InAgSi2O6 (space group I-42m), under an applied pressure of 12 GPa / PBE / ΔV/V0: -4.811 %
hcp Co (space group P63/mmc), at 20 GPa / PBEsol / ΔV/V0: -6.668 %
ordered Ta0.25Nb0.75N (space group P3m1), under an applied pressure of 9 GPa / LDA / ΔV/V0: -2.449 %
In2Al5BN8 (space group P3m1), at 3 GPa / PBE / ΔV/V0: -1.655 %
Au2Bi (space group P63/mmc), under an applied pressure of 1.5 GPa / PBEsol / ΔV/V0: -1.333 %
CaCNSb (space group R3m), at 1 GPa / PBEsol / ΔV/V0: -3.515 %
SnSi6C7 (space group R3m), at 8 GPa / PBE / ΔV/V0: -3.742 %
MgLa2BiO6 (space group R-3), under an applied pressure of 12 GPa / PBEsol / ΔV/V0: -8.517 %
Ni2RuCuAl2 (space group P-4m2), at 20 GPa / PBEsol / ΔV/V0: -10.64 %
CdHgTe2 (space group P3m1), at 4 GPa / PBEsol / ΔV/V0: -7.654 %
Y2Ti2O3S3 (space group P-4m2), at 7.5 GPa / PBEsol / ΔV/V0: -6.426 %
SbCoS3 (space group P4mm), at 5 GPa / PBEsol / ΔV/V0: -6.438 %
Co2Ni2PbGe (space group P3m1), under an applied pressure of 5 GPa / PBEsol / ΔV/V0: -3.133 %
Be (space group P63/mmc), at 16 GPa / PBEsol / ΔV/V0: -10.25 %
PbAl2ZrO6 (space group I-42m), under an applied pressure of 5 GPa / r2SCAN / ΔV/V0: -2.319 %
Ti2Mo3Ni (space group P3m1), under an applied pressure of 10 GPa / PBEsol / ΔV/V0: -4.520 %
RuCoNiSi6 (space group P3m1), under an applied pressure of 4.5 GPa / PBEsol / ΔV/V0: -2.367 %
KI (space group P63/mmc), at 1 GPa / PBE / ΔV/V0: -7.577 %
TaNbS5 (space group I4mm), at 3 GPa / PBEsol / ΔV/V0: -5.586 %
ZrMoN2 (space group P-6m2), at 2.5 GPa / PBEsol / ΔV/V0: -0.803 %
ReSSe (space group P63mc), under an applied pressure of 2 GPa / rev-vdW-DF2 / ΔV/V0: -3.581 %
MgGeO3 (space group I4/mcm), under an applied pressure of 5 GPa / PBE / ΔV/V0: -2.582 %
WS3 (space group P-421m), under an applied pressure of 2 GPa / PBE+D3(BJ) / ΔV/V0: -12.66 %
CaZn2Sb2 (space group P-3m1), under an applied pressure of 2 GPa / r2SCAN / ΔV/V0: -3.672 %
PbCdS2 (space group P3m1), at 1 GPa / r2SCAN / ΔV/V0: -2.264 %
Pd2Si (space group P63/mmc), under an applied pressure of 3 GPa / r2SCAN / ΔV/V0: -1.623 %
BAl2N3 (space group P3m1), at 6 GPa / PBEsol / ΔV/V0: -2.461 %
CdIn2GeO6 (space group P-6m2), under an applied pressure of 5 GPa / r2SCAN / ΔV/V0: -3.574 %
GeTaCSn (space group P3m1), under an applied pressure of 6 GPa / PBEsol / ΔV/V0: -5.673 %
La2MnHfO6 (space group P4/mmm), under an applied pressure of 6 GPa / PBEsol / ΔV/V0: -3.083 %
famatinite-type Cu3AsSe4, under an applied pressure of 6 GPa / LDA / ΔV/V0: -6.284 %
Cr2FeRuN (space group P4/mmm), at 4.5 GPa / PBEsol / ΔV/V0: -1.357 %